First-principles data

Ti2MoAl [P4/mmm] by PET-OMAD-S (machine-learned potential) (remark: without LO-TO splitting) → maximum zone-center phonon frequency (no LO-TO splitting) 313 cm-1
ICl3 [P-1], at 4 GPa by PBEsol+D3 (remark: without LO-TO splitting) → maximum zone-center phonon frequency (no LO-TO splitting) 345 cm-1